First-principles data

At the PBEsol level, Si: silicon with 2 Cu and 1 Si added, structure 0094c5 shows an E − E_initial of 1.46 eV.